Task: estimate the PBEsol result for Ta/Hf(0001) (single adatom, B step, triangular microfacet) (remark: the same calculation in r2SCAN+rVV10 missed its lab check on metal adatoms; one such structure, met by chance).
Answer: adsorption energy referenced to the free atom, for the incorporated or reconstructed state -8.122 eV

Task: estimate the r2SCAN result for a v$_\text{O}$-Sr$_\text{Zr}$ pair in baddeleyite (ZrO$_{2}$) (charge -2, on the O site with 3 Zr at 2.05 to 2.16 Å, atom: O with 2 Zr at 1.96 to 2.06 Å and 1 Sr at 2.30 Å, 2.3 Å from the defect) (remark: the vacancy's electrons may be shared out unevenly).
Answer: ground-state Bader charge of O -1.29 e and Δq$_{Bader}$(O) relative to the pristine bulk 0.01 e

Task: estimate the PBEsol on rescaled r2SCAN geometries result for a free-standing 2.92 nm thick (110) film of PtAl2 [Fm-3m] (14 atomic layers, 300 K, current along [001]) (remark: not checked against measurements).
Answer: ballistic conductance normalised to width 26.0 G₀/nm, ballistic conductance normalised to cross-sectional area 0.690 ×10¹⁵ S/m², ballistic conductance per area normalized to the bulk value 0.749 and (σ/τ)/(σ/τ)_bulk at equal constant τ 0.544

Task: estimate the r2SCAN result for a Zn atom (bonded to 3 O; to 4 O without the defect; 2.22 Å from the defect) at an O vacancy (charge +2; the missing O was bonded to 4 Zn; nearest metals Zn at 1.9 Å, Zn at 2.2 Å, Zn at 2.5 Å, Zn at 2.5 Å and Zn at 3.3 Å) in amorphous In-Zn-O with In:Zn = 1:5 (remark: such values missed their lab check; a learned potential made the glass).
Answer: nuclear quadrupole coupling constant C_Q of ⁶⁷Zn 54.6 MHz and η$_{Q}$ 0.16

Q: What does r2SCAN give for Fe$_\text{Nb}$ in Nb?
A: The solute local moment is 2.1 μB and the difference in total spin moment between the defective and perfect supercells, M(defect) − M(perfect) is 0.2 μB.

Task: estimate the optB88-vdW//rev-vdW-DF2 result for atomic H adsorbed on Al-terminated RuAl(100) precovered with 22.3 O per nm² (1.07 nm² cell) (remark: the same calculation in rev-vdW-DF2 missed its lab check on clean surfaces; the surface itself rearranges; may include a further rebuilding of the surface; the clean surface was searched harder than the layer).
Answer: adsorption energy penalty vs. the clean surface (positive = weaker binding) 0.29 eV

Task: estimate the r2SCAN result for a Zn atom (bonded to 5 O and 1 H; to 4 O without the defect; 1.91 Å from the defect) at interstitial H (charge -1; as H on metal; nearest metals Zn at 1.6 Å, Zn at 1.9 Å, Ga at 2.5 Å, Zn at 2.6 Å and Ga at 3.0 Å) in In-Ga-Zn oxide (amorphous, 1:1:2 metal atomic ratio) (remark: not checked against measurements; a learned potential made the glass; usually not the lowest form at this charge; without the cell's charged background, about 0.2 eV higher per unit of positive charge; with the core hole its sign may differ).
Answer: Zn 1s XPS binding energy shift (initial-state approximation) referenced to the mean of all Zn sites in the defect-free film -0.20 eV and defect-induced initial-state shift in the Zn 1s binding energy of the same atom -0.13 eV

Q: What does r2SCAN with HSE06 band edges give for Re$_\text{Y}$ in YAG (Y$_{3}$Al$_{5}$O$_{12}$) [Ia$\bar{3}$d] (remark: spin-orbit coupling matters here, and is left out; less sure for a partly filled d or f shell; the host's gap may be too narrow)?
A: The (2+/+) level relative to the valence band maximum is 2.65 eV, the (2+/+) level's depth below the conduction band minimum is 3.60 eV, the (+/0) level relative to the valence band maximum is 3.96 eV, the (+/0) level's depth below the conduction band minimum is 2.29 eV, the (0/-) level relative to the valence band maximum is 4.97 eV and the (0/-) level's depth below the conduction band minimum is 1.28 eV.